Calculated properties

At the transition-state theory on optB88-vdW//r²SCAN+rVV10 level, the reaction HfCp(NMe2)3 → C11H22HfN3* + H* (by C-H scission, on the surface's metal atoms; HfCp(NMe2)3 = (cyclopentadienyl)tris(dimethylamido)hafnium) on (2×1)-O/W(110) with 1/2 ML of O at 3-fold sites (1.13 nm² slab cell, gas phase at 10 Pa) (remark: r2SCAN+rVV10 missed its lab check on sticking probabilities; crowded by its periodic images) shows an Arrhenius activation energy referenced to the adsorbed state at 250 °C of 0.95 eV, a log10 of the rate constant of the reverse reaction in s⁻¹ at 250 °C of 4.7 and a log10 of the reaction probability per impingement at T = 250 °C of -5.9.

At the optB88-vdW//r²SCAN+rVV10 level, the reaction Hf(NMe2)4 → Hf(NMe2)3* + NMe2* (Hf(NMe2)4 = tetrakis(dimethylamido)hafnium) on amorphous HfO2 with 6.7 F per nm² (1.19 nm² cell) (remark: not checked against measurements; one patch of a glass that a learned potential made; the slab has a lower form) shows an energy change of reaction from isolated reactants to adsorbed products of -2.88 eV.

According to transition-state theory on HSE06-D3(BJ)//r²SCAN+rVV10, the reaction Ru(CO)3(tmm·H)* + H2 → RuH(CO)3* + tmm·H2 on amorphous MoO3 with 4.1 OH per nm² (a model of molybdenum's native oxide), carrying the product of O-H* + Ru(tmm)(CO)3 → O-Ru(CO)3(tmm·H)* (1.46 nm² slab cell, gas phase at 10 Pa) (remark: not checked against measurements; one patch of a glass that a learned potential made) has an Arrhenius activation energy referenced to the adsorbed state at 250 °C of 1.29 eV, a lg(k/s⁻¹) for the reaction starting from the adsorbed state, 250 °C of -2.1, a log10 of the rate constant of the reverse reaction in s⁻¹ at 250 °C of -2.0, an Arrhenius-form activation energy for release of the gaseous product from the surface at 250 °C of 0.84 eV, a base-10 logarithm of the product desorption rate constant in s⁻¹ at 250 °C of 9.1 and a log10 of the reaction probability per impingement at T = 250 °C of -13.3.

At the transition-state theory on optB88-vdW//r²SCAN+rVV10 level, the reaction [C4H7O]* + Ru(tmm)(CO)3 → [C4H7O]Ru(tmm)(CO)2* + CO (Ru(tmm)(CO)3 = tricarbonyl(trimethylenemethane)ruthenium) at a full inhibitor layer of butanal (bound by butanal → C4H7O* + ½ H2; 5.9 per nm²), less one molecule per cell, on bare molybdenum(110) (1.54 nm² slab cell, gas phase at 10 Pa) (remark: not checked against measurements; from a constrained structure, not a true saddle; with estimated vibrations) shows a lg(k/s⁻¹) for the reaction starting from the adsorbed state, 250 °C of -13.3.

At the transition-state theory on rev-vdW-DF2//r²SCAN+rVV10 level, the reaction [C6H6N]* + Ru(dmpd)2 → dmpd* + [C6H6N]Ru(dmpd) (Ru(dmpd)2 = bis(2,4-dimethylpentadienyl)ruthenium) at a full inhibitor layer of aniline (bound by aniline → C6H6N* + ½ H2; 5.4 per nm²) on bare copper(111) (1.48 nm² slab cell, gas phase at 10 Pa) (remark: not checked against measurements; a surface atom is drawn up, over an unknown barrier; an inhibitor lifts off the surface, over an unknown barrier; from a constrained structure, not a true saddle; the final products' energy is unknown; with estimated vibrations) shows a log10(net TOF / s⁻¹) at 150 °C, without competing reactions of -33.8, a log10(net TOF / s⁻¹) at 250 °C, without competing reactions of -27.5 and a log10(net TOF / s⁻¹) at 350 °C, without competing reactions of -23.2.

According to transition-state theory on rev-vdW-DF2//r²SCAN+rVV10, the reaction [C4H9S]* + RuCpEt(CO)2 → [C4H9S]Ru(C5H5)Et(CO)* + CO (RuCpEt(CO)2 = dicarbonyl(cyclopentadienyl)(ethyl)ruthenium) at a full inhibitor layer of butanethiol (bound by BuSH → C4H9S* + ½ H2; 5.6 per nm²), less one molecule per cell, on clean TiN (100) facet (1.78 nm² slab cell, gas phase at 10 Pa) (remark: not checked against measurements; a higher saddle may lie on the way; from a constrained structure, not a true saddle; its electronic state is in doubt; other bonds change too; the reference layer relaxed to a lower form; with estimated vibrations) has a log10(net TOF / s⁻¹) at 150 °C, without competing reactions of -38.6, a log10(net TOF / s⁻¹) at 250 °C, without competing reactions of -31.6 and a log10(net TOF / s⁻¹) at 350 °C, without competing reactions of -26.9.

According to rev-vdW-DF2//r²SCAN+rVV10, an inhibitor layer of (dimethylamino)trimethylsilane (bound by SiMe3(NMe2) → SiC5H14N* + ½ H2) on bare iridium(111) (simulation cell cross-section 1.59 nm²) (remark: r2SCAN+rVV10 missed its lab check on layers' densities and losses) has a maximum coverage before sites run out or added molecules gain over 0.8 eV less than the first of 1.9 molecules per nm².

According to HSE06-D3(BJ)//r²SCAN+rVV10, the reaction Ge-H* + HfCp(NMe2)3 → Ge-Hf(C5H5)(NMe2)2* + HNMe2 (HfCp(NMe2)3 = (cyclopentadienyl)tris(dimethylamido)hafnium) on Si0.5Ge0.5(100)(2×1) at 1 ML H coverage (one H on each dimer atom) (simulation cell cross-section 1.22 nm²) (remark: not checked against measurements; one random arrangement of the alloy) has an energy change of reaction from isolated reactants to adsorbed products of -1.21 eV, a ΔEr for non-interacting reactants going to non-interacting products of -0.80 eV and a desorption energy of the gaseous by-product of 0.41 eV.

At the transition-state theory on optB88-vdW//r²SCAN+rVV10 level, the reaction Hf(NO3)4 → Hf(NO3)3* + NO3* on wurtzite CoO(0001) with 5.7 bridging OH per nm² (a model of cobalt's native oxide) (1.40 nm² cell, gas at 10 Pa) (remark: r2SCAN+rVV10 missed its lab check on sticking probabilities; a lower path may exist; includes a rearrangement of the surface; the adsorbed molecule has a nearly broken bond; the product can fall back, so it assumes a further step that takes 1 s; this method nearly closes the oxide's gap) shows a log10(net TOF / s⁻¹) at 150 °C, without competing reactions of 1.4, a log10(net TOF / s⁻¹) at 250 °C, without competing reactions of 2.5, a log10(net TOF / s⁻¹) at 350 °C, without competing reactions of 2.2 and a log10(net TOF / s⁻¹) at 450 °C, without competing reactions of 1.9.

At the r²SCAN+rVV10 level, the reaction Rh(acac)3 → C15H20O6Rh* + H* (by C-H scission; Rh(acac)3 = tris(acetylacetonato)rhodium) at a full inhibitor layer of aniline (bound by aniline → C6H6N* + ½ H2; 1.9 per nm²) on bare ruthenium(0001) (simulation cell cross-section 1.57 nm²) shows a Bader charge of the reacting Ru atom at the transition state of 0.09 e, a Bader charge of the reacting C atom at the transition state of -0.10 e and a Bader charge of the reacting H atom at the transition state of -0.03 e.

According to transition-state theory on optB88-vdW//r²SCAN+rVV10, the reaction C4H12NOSi* + H2 → C4H13NOSi + H* at a full inhibitor layer of bis(dimethylamino)dimethylsilane (bound by SiMe2(NMe2)2 + H* → SiC4H12N* + C2H7N; 1.9 per nm²) on amorphous RuO2 film on Ru(0001) bearing 3.8 OH/nm² (model of the native oxide on Ru) (1.57 nm² slab cell, gas phase at 10 Pa) (remark: r2SCAN+rVV10 missed its lab check on layers' densities and losses; its electronic state is in doubt; one patch of a glass that a learned potential made; the reference surface relaxed to a lower form; the surface rearranged as it relaxed) has an Arrhenius activation energy referenced to the adsorbed state at 250 °C of 0.30 eV, a lg(k/s⁻¹) for the reaction starting from the adsorbed state, 250 °C of 8.8, a log10 of the rate constant of the reverse reaction in s⁻¹ at 250 °C of 7.5, an Arrhenius-form activation energy for release of the gaseous product from the surface at 250 °C of 1.52 eV, a base-10 logarithm of the product desorption rate constant in s⁻¹ at 250 °C of 4.6 and a log10 of the reaction probability per impingement at T = 250 °C of -7.2.

At the transition-state theory on HSE06-D3(BJ)//r²SCAN+rVV10 level, bis(ethylcyclopentadienyl)ruthenium adsorbed on a full inhibitor layer of aniline (bound by aniline + OH* → C6H6N* + H2O; 4.9 per nm²), less one molecule per cell, on ZnO(0001) (wurtzite, hydroxylated, bridging OH 5.6/nm²) (1.44 nm² slab cell, gas phase at 10 Pa) (remark: not checked against measurements; the polar slab has an unscreened field; with estimated vibrations) shows a log10 of the equilibrium fractional coverage by the intact molecule at 250 °C, ignoring reactions of -7.9.

According to transition-state theory on r²SCAN+rVV10, MoCl5 adsorbed on a full inhibitor layer of bis(dimethylamino)dimethylsilane (bound by SiMe2(NMe2)2 → SiC4H12N* + C2H6N*; 1.3 per nm²), less one molecule per cell, on clean (001) surface of C54-type TiSi2 (1.57 nm² slab cell, gas phase at 10 Pa) (remark: not checked against measurements; the slab has a lower form; with estimated vibrations) has a log10 of the equilibrium fractional coverage by the intact molecule at 400 °C, ignoring reactions of 0.0.

According to transition-state theory on rev-vdW-DF2//r²SCAN+rVV10, the reaction [C2H3O2]* + CoCp(CO)2 → [C2H3O2]Co(C5H5)(CO)* + CO (CoCp(CO)2 = dicarbonyl(cyclopentadienyl)cobalt) at a full inhibitor layer of acetic acid (bound by AcOH + OH* → C2H3O2* + H2O; 3.4 per nm²) on amorphous SiO2 film surface with an areal OH density of 4.1/nm² (1.45 nm² slab cell, gas phase at 10 Pa) (remark: not checked against measurements; an unconfirmed saddle; one patch of a glass that a learned potential made; the slab has a lower form; with estimated vibrations) has an Arrhenius activation energy referenced to the adsorbed state at 250 °C of 1.85 eV, a lg(k/s⁻¹) for the reaction starting from the adsorbed state, 250 °C of -5.0, a log10 of the rate constant of the reverse reaction in s⁻¹ at 250 °C of 11.8 and a log10 of the reaction probability per impingement at T = 250 °C of -18.5.

According to transition-state theory on optB88-vdW//r²SCAN+rVV10, the reaction Ru(tmm)(CO)3 → Ru(tmm)(CO)2* + CO (Ru(tmm)(CO)3 = tricarbonyl(trimethylenemethane)ruthenium) at a full inhibitor layer of ethanol (bound by EtOH + OH* → C2H5O* + H2O; 4.5 per nm²) on hydroxylated monoclinic ZrO2(-111), with 4.5 bridging OH per nm² (1.33 nm² cell, gas at 10 Pa) (remark: not checked against measurements; a higher saddle may lie on the way; from a constrained structure, not a true saddle; the constraint may raise the top; with estimated vibrations) has a lg(k/s⁻¹) for the reaction starting from the adsorbed state, 250 °C of -20.3.

According to transition-state theory on HSE06-D3(BJ)//r²SCAN+rVV10 (no better than guessing on published processes), the initial uptake of tricarbonyl(trimethylenemethane)ruthenium with no inhibitor on Si(100)-2×1 with mixed OH/H dimers (one OH and one H each, OH all on the same side of the row) vs a-SiO2 (4.1 OH nm⁻²) (precursor pressure of 10 Pa) (remark: r2SCAN+rVV10 missed its lab check on sticking probabilities; first steps on ideal surfaces, not a film's selectivity; one patch of a glass that a learned potential made; the limits are for a further step that takes 1 s or no time; the reference surface relaxed to a lower form; the slab has a lower form; this approach missed its lab check on selectivity) has a lower limit of log10 of the uptake rate on hydroxylated Si over that on SiO2 (150 °C) of -5.5, a lower limit of log10 of the uptake rate on hydroxylated Si over that on SiO2 (250 °C) of -6.9, a lower limit of log10 of the uptake rate on hydroxylated Si over that on SiO2 (350 °C) of -7.3, a upper limit of log10 of the uptake rate on hydroxylated Si over that on SiO2 (150 °C) of -4.3, a upper limit of log10 of the uptake rate on hydroxylated Si over that on SiO2 (250 °C) of -1.3 and a upper limit of log10 of the uptake rate on hydroxylated Si over that on SiO2 (350 °C) of 1.0.

At the transition-state theory on rev-vdW-DF2//r²SCAN+rVV10 level, the reaction [C6H5N]H* + InCp → [C6H5N]In* + CpH (InCp = (cyclopentadienyl)indium) at a full inhibitor layer of aniline (bound by aniline + OH* → C6H6N* + H2O; 4.5 per nm²) on amorphous Al2O3 with 7.2 OH per nm² (1.11 nm² cell, gas at 10 Pa) (remark: not checked against measurements; from a constrained structure, not a true saddle; one patch of a glass that a learned potential made; the slab has a lower form; with estimated vibrations) shows a lg(k/s⁻¹) for the reaction starting from the adsorbed state, 250 °C of -23.5.

At the transition-state theory on optB88-vdW//r²SCAN+rVV10 level, the reaction Ru(PhEt)(Et-chd) → Ru(PhEt)* + Et-chd (Ru(PhEt)(Et-chd) = (1-ethyl-1,4-cyclohexadiene)(ethylbenzene)ruthenium) on Cl-capped silicon (100)-(2×1) surface, one Cl on each atom of the dimers (1.18 nm² slab cell, gas phase at 10 Pa) (remark: r2SCAN+rVV10 missed its lab check on sticking probabilities; a lower path may exist; a spin crossing wasn't calculated; an electron probably moves on adsorption; crowded by its periodic images) shows an Arrhenius activation energy referenced to the adsorbed state at 250 °C of 1.99 eV and a lg(k/s⁻¹) for the reaction starting from the adsorbed state, 250 °C of -5.3.

According to rev-vdW-DF2//r²SCAN+rVV10, the reaction O-H* + Ru(PhEt)(Et-chd) → O-Ru(Et-chd)(PhEt·H)* (Ru(PhEt)(Et-chd) = (1-ethyl-1,4-cyclohexadiene)(ethylbenzene)ruthenium) on (0001)-oriented 4H-SiC whose topmost Si atoms each carry one OH (simulation cell cross-section 0.98 nm²) (remark: r2SCAN+rVV10 missed its lab check on barriers; a lower path may exist; crowded by its periodic images; on the hexagonally stacked one of this polytype's two terraces) has an Ea from the adsorbed state of 2.28 eV and an apparent barrier (transition state vs. separated reactants) of 1.50 eV.

According to r²SCAN+rVV10, the reaction Ru(EtCp)2 → C14H17Ru* + H* (by C-H scission, on the surface's metal atoms; Ru(EtCp)2 = bis(ethylcyclopentadienyl)ruthenium) at a full inhibitor layer of (dimethylamino)trimethylsilane (bound by SiMe3(NMe2) → SiC5H14N* + ½ H2; 2.0 per nm²) on bare tetragonal W2N(001), of the β-Mo2N type (1.46 nm² cell) (remark: its electronic state is in doubt; the slab has a lower form) has a C–H distance between the reacting atoms in the transition state of 1.44 angstrom, a H–W distance between the reacting atoms in the transition state of 3.40 angstrom and a C–W distance between the reacting atoms in the transition state of 2.40 angstrom.

According to r²SCAN+rVV10, the reaction Ru(dmbd)(CO)3 → RuC9H10O3* (in which the surface's Si-N bond parts; Ru(dmbd)(CO)3 = tricarbonyl(2,3-dimethylbutadiene)ruthenium) on amorphous Si3N4 with F and NH surface densities of 4.3 and 4.3 nm⁻², respectively (simulation cell cross-section 1.16 nm²) (remark: one patch of a glass that a learned potential made; the slab has a lower form) has a dTS(O–Si) of the bond formed in the reaction of 1.93 angstrom, a dTS(C–N) of the bond formed in the reaction of 1.75 angstrom, a dTS(Si–N) of the bond cleaved in the reaction of 1.86 angstrom and a lower bound on the imaginary frequency of the transition state of 278 cm^-1.

At the HSE06-D3(BJ)//r²SCAN+rVV10 level, the reaction MoCl5 → MoCl4* + Cl* at a full inhibitor layer of acetic acid (bound by AcOH + OH* → C2H3O2* + H2O; 3.4 per nm²), less one molecule per cell, on a-WO3 surface (4.1 OH nm⁻²) representing the native oxide of tungsten (simulation cell cross-section 1.46 nm²) (remark: not checked against measurements; one patch of a glass that a learned potential made) shows an energy change of reaction from isolated reactants to adsorbed products of -1.35 eV.